DFT results

1. reaction Co(Me-amd)2* → Co(CH3NC(CH2)NCH3)(Me-amd)* + H* on Si-terminated CoSi2(111) precovered with 5.4 CH3 per nm², 1.49 nm² cell, Me-amd: N,N'-dimethylacetamidinate: harmonic transition-state theory on rev-vdW-DF2 (remark: this method missed its lab check on clean surfaces' barriers; the surface itself rearranges; may be too fast, as any rise to the separated fragments isn't counted) log10 of the reactive sticking probability at 300 °C, assuming no blocking by the layer -0.6
2. surface reaction HCOOH_ads → HCOO_ads + H_ads on Ru(10-15) with 8.9 × 10¹⁴ cm⁻² of preadsorbed CO, 1.35 nm² surface supercell: harmonic transition-state theory on optB88-vdW//rev-vdW-DF2 (remark: the same calculation in rev-vdW-DF2 missed its lab check on clean surfaces' barriers; the search may have missed a lower arrangement of the layer; any barrier to entering the layer is left out) log10 of the reactive sticking probability at 300 °C, assuming no blocking by the layer -0.4
3. CH3OH* → CH3O* + H* on Cp-precovered Mo(321) (2.4 Cp/nm²), 1.67 nm² surface supercell: harmonic transition-state theory on rev-vdW-DF2 (remark: this method missed its lab check on clean surfaces' barriers; the layer has a lower arrangement that the search missed; any barrier to entering the layer is left out) log10 of the reactive sticking probability at 300 °C, assuming no blocking by the layer -0.1
4. WCl6(a) → WCl5(a) + Cl(a) on Si-terminated t-WSi2(112) predosed to a coverage of 4.8 I atoms/nm², 1.24 nm² surface supercell: harmonic transition-state theory on rev-vdW-DF2 (remark: this method missed its lab check on clean surfaces' barriers; the saddle has no imaginary mode on a rigid slab; the layer rearranges into a higher form than its reference, and a lower one may exist; may be too fast, as any rise to the separated fragments isn't counted) log10 of the reactive sticking probability at 300 °C, assuming no blocking by the layer -2.4
5. elementary step RuCl2(CO)3* → RuCl(CO)3* + Cl* on RuAl(100) (Al termination) with CH3CH(CH2)CH3 pre-adsorbed at 1.9 per nm², 1.07 nm² surface supercell: harmonic transition-state theory on rev-vdW-DF2 (remark: this method missed its lab check on clean surfaces' barriers; no saddle was found on the path; may be too fast, as any rise to the separated fragments isn't counted) log10 of the reactive sticking probability at 300 °C, assuming no blocking by the layer 0.0
6. surface reaction CH3CH(CH3)OH_ads → CH3C(CH3)OH_ads + H_ads on Rh(111) with 3.0 × 10¹⁴ cm⁻² of preadsorbed PF3, 1.01 nm² surface supercell: harmonic transition-state theory on RPBE//rev-vdW-DF2 (remark: any barrier to entering the layer is left out; may be too fast, as any rise to the separated fragments isn't counted) log10 of the reactive sticking probability at 300 °C, assuming no blocking by the layer -14.7
7. reaction Cu(hfac)(vtms)* → Cu(CF3C(O)CC(CF3)O)(vtms)* + H* on Al-terminated θ-CuAl2(001) precovered with 21.9 Cu per nm², 1.83 nm² cell, hfac: hexafluoroacetylacetonate, vtms: vinyltrimethylsilane, SiC5H12: harmonic transition-state theory on optB88-vdW//rev-vdW-DF2 (remark: the same calculation in rev-vdW-DF2 missed its lab check on clean surfaces' barriers; the surface itself rearranges; counts from the reactant's rearranged layer; the top may be too high, as its layer is in a higher form than the reactant's; the layer is metastable; may be too fast, as any rise to the separated fragments isn't counted) log10 of the probability of reaction per surface impingement from the gas at 300 °C -0.2
8. the reaction Sc(Me-amd)Cp2* → ScCp2* + Me-amd* on Al/Sc-terminated Al3Sc(111) precovered with 2.0 Me-amd per nm², 2.03 nm² cell, Me-amd: N,N'-dimethylacetamidinate: harmonic transition-state theory on RPBE//rev-vdW-DF2 (remark: may be too fast, as any rise to the separated fragments isn't counted) log10 of the reactive sticking probability at 300 °C, assuming no blocking by the layer -50.9
9. the reaction HCHO* → CH2* + O* on Ir(111) precovered with 1.9 (EtCp) per nm², 1.61 nm² cell: harmonic transition-state theory on RPBE//rev-vdW-DF2 (remark: any barrier to entering the layer is left out) log10 of the reactive sticking probability at 300 °C, assuming no blocking by the layer -14.7
10. surface reaction SiCl2_ad → SiCl_ad + Cl_ad on Si-terminated Mo3Si(110) in the presence of 14.8 coadsorbed F per nm², 1.35 nm² surface supercell: harmonic transition-state theory on optB88-vdW//rev-vdW-DF2 (remark: the same calculation in rev-vdW-DF2 missed its lab check on clean surfaces' barriers; the layer has a lower arrangement that the search missed; the barrier may be too high, as the path starts above the reactants' lowest state; the surface itself rearranges; counts from the reactant's rearranged layer; the top may be too high, as its layer is in a higher form than the reactant's; may include a further rebuilding of the surface; any barrier to entering the layer is left out; only an estimate, as no saddle converged) log10 of the reactive sticking probability at 300 °C, assuming no blocking by the layer -3.6
11. reaction HF* → F* + H* on Si-terminated MnP-type RhSi(011) (axes b < a < c) precovered with 10.1 F per nm², 1.58 nm² surface supercell: harmonic transition-state theory on rev-vdW-DF2 (remark: this method missed its lab check on clean surfaces' barriers; the layer has a lower arrangement that the search missed; the surface itself rearranges; counts from the reactant's rearranged layer; the top may be too high, as its layer is in a higher form than the reactant's; may include a further rebuilding of the surface; any barrier to entering the layer is left out) log10 of the reactive sticking probability at 300 °C, assuming no blocking by the layer -2.8
12. reaction SiH2Cl2* → SiHCl2* + H* on Ru/Si-terminated CsCl-type RuSi(110) precovered with 12.3 O per nm², 0.97 nm² surface supercell: harmonic transition-state theory on RPBE//rev-vdW-DF2 (remark: the layer has a lower arrangement that the search missed; the surface itself rearranges; the search may have missed a lower arrangement of the layer; may include a further rebuilding of the surface; any barrier to entering the layer is left out; no saddle, and the path may rise further) log10 of the reactive sticking probability at 300 °C, assuming no blocking by the layer -13.9
13. cleavage of SiH2I2* into SiH2I* and I* on the (111) face of Ni/Si-terminated NiSi predosed with 1.9 acac per square nanometre, 1.54 nm² cell, acac: acetylacetonate: harmonic transition-state theory on r²SCAN+rVV10//rev-vdW-DF2 (remark: the same calculation in rev-vdW-DF2 missed its lab check on clean surfaces' barriers; any barrier to entering the layer is left out; no saddle was found on the path) log10 of the reactive sticking probability at 300 °C, assuming no blocking by the layer -0.1
14. dissociation of adsorbed SiH2I2 into adsorbed SiHI2 and H on the Si-terminated C54-TiSi2(111) surface precovered with 10.3 CH3/nm², 1.36 nm² surface supercell: harmonic transition-state theory on rev-vdW-DF2 (remark: this method missed its lab check on clean surfaces' barriers; the layer has a lower arrangement that the search missed; the surface itself rearranges; counts from the reactant's rearranged layer; may include a further rebuilding of the surface; the barrier may be too low, as DFT didn't follow the whole path) log10 of the reactive sticking probability at 300 °C, assuming no blocking by the layer -12.8
15. the reaction SiH3N(CH3)2* → SiH2N(CH3)2* + H* on Si-terminated NiSi2(111) precovered with 5.2 CH2CHCH2 per nm², 1.15 nm² cell: harmonic transition-state theory on rev-vdW-DF2 (remark: this method missed its lab check on clean surfaces' barriers; the layer has a lower arrangement that the search missed; the surface itself rearranges; the search may have missed a lower arrangement of the layer; the barrier may be too low, as DFT didn't follow the whole path; may be too fast, as any rise to the separated fragments isn't counted) log10 of the reactive sticking probability at 300 °C, assuming no blocking by the layer -17.4
16. the reaction RhF6* → RhF5* + F* on Al/Rh-terminated RhAl(110) precovered with 4.0 C2H5 per nm², 1.01 nm² cell: harmonic transition-state theory on rev-vdW-DF2 (remark: this method missed its lab check on clean surfaces' barriers; the layer rearranges into a higher form than its reference, and a lower one may exist; any barrier to entering the layer is left out; may be too fast, as any rise to the separated fragments isn't counted) log10 of the reactive sticking probability at 300 °C, assuming no blocking by the layer 0.0